First-principles data

| Crystal | Space group | System | Theory | Remark | Result |
|---|---|---|---|---|---|
| EtCp overlayer on the (10-11) face of ruthenium | - | 1.59 nm² surface supercell | optB88-vdW//rev-vdW-DF2 | not checked against measurements | E_form per adsorbate (mean, 0.6 nm⁻², reference states CH4(g), H2(g)) 4.41 eV; E_form per adsorbate (mean, 1.3 nm⁻², reference states CH4(g), H2(g)) 4.52 eV; E_form per adsorbate (mean, 1.9 nm⁻², reference states CH4(g), H2(g)) 4.60 eV; E_form per adsorbate (mean, 2.5 nm⁻², reference states CH4(g), H2(g)) 4.58 eV; E_form per adsorbate (mean, 3.2 nm⁻², reference states CH4(g), H2(g)) 5.08 eV; E_form per adsorbate (mean, 3.8 nm⁻², reference states CH4(g), H2(g)) 5.35 eV |
| pair of neutral Y and Rh atoms in vacuum | - | spin-polarized (unrestricted), lowest state found | scalar-relativistic r²SCAN | - | ⟨S^2⟩ at 1.3 Å separation 0.06; ⟨S^2⟩ at 1.4 Å separation 0.18; ⟨S^2⟩ at 1.5 Å separation 0.23; ⟨S^2⟩ at 1.6 Å separation 0.22; ⟨S^2⟩ at 1.8 Å separation 0.00; ⟨S^2⟩ at 2 Å separation 0.00 |
| a-HfO2 with an OH site density of 6.7 sites/nm² | - | HfI4 adsorbed, 1.19 nm² surface unit cell | r²SCAN+rVV10 | one patch of a glass that a learned potential made | shortest distance from the molecule's Hf to the surface's O 2.12 Å; shortest distance from the molecule's I to the surface's Hf 3.34 Å; max. Δd/d0 of the molecule's Hf-I bonds on adsorption 9 %; Q_Bader(adsorbate) -0.06 e |
| ZnInGaO4 (indium gallium zinc oxide) | R3m | Nb atom occupying a Zn lattice site, modeled as ordered, 1 x 10^20 defects per cm^3 of charge +3, ignoring phonon scattering by free carriers, mean over all directions | PBEsol (partly with r²SCAN force constants) + T-matrix and Boltzmann transport | the same calculation in r2SCAN missed its lab check on dopants that give free carriers; the defect's scattering is probably a little low; the real, disordered material conducts heat much less well | lattice contribution to the thermal conductivity at 200 K 26.2 W m-1 K-1; lattice contribution to the thermal conductivity at 400 K 12.7 W m-1 K-1; lattice contribution to the thermal conductivity at 600 K 8.45 W m-1 K-1 |
| amorphous Si3N4 with surface densities of 4.3 NH2 and 4.3 NH per nm² | - | reaction NH2* + butanal → N=C4H8* + H2O, 1.16 nm² surface unit cell | r²SCAN+rVV10 | this method missed its lab check on barriers; its edge-sharing tetrahedra may be unusually reactive; one patch of a glass that a learned potential made; the slab has a lower form | transition-state energy relative to the adsorbed state 1.51 eV; ETS relative to the separated reactants 0.80 eV |
| TiSi2 (titanium disilicide) | Fddd | Ag atom occupying a Si lattice site | optB86b-vdW on r²SCAN geometries | not checked against measurements | Ag impurity formation energy, referenced to bulk Ag and bulk Si 2.23 eV |
| gas-phase reaction ZnH(NH2) → Zn + NH3 | - | - | transition-state theory on ωB97M(2)//PBE0-D3(BJ) | not checked against measurements | log10 of the high-pressure-limit rate constant in s⁻¹ at 200 °C -18.3; log10 of the high-pressure-limit rate constant in s⁻¹ at 300 °C -12.7; log10 of the high-pressure-limit rate constant in s⁻¹ at 400 °C -8.8 |
| wurtzite gallium(III) nitride | - | Ti atom occupying a Ga lattice site, charge state 0, total spin 1/2, point group approx. Cs | r²SCAN on HSE06 geometries | - | total spin population on the Ga atoms 0.07 electrons; total spin population on the N atoms 0.07 electrons; total spin population on the Ti atoms 0.85 electrons |